Compound & Space group & Case & Functional & avg. NN distance r$_{NN}$ [Å] & Vertical distance between the film's topmost and bottommost nuclei [Å] & Minimum distance between any two atoms [Å] \\
\hline
(10$\bar{1}$0)-oriented AgCu$_2$ surface & No. 164 & 7.0 Å thick layer & r2SCAN & 2.515 & 5.471 & 2.439 \\
LuIn3 & Pm-3m & (111) surface, 10.4 Å film & PBEsol & 3.141 & 8.232 & 3.098 \\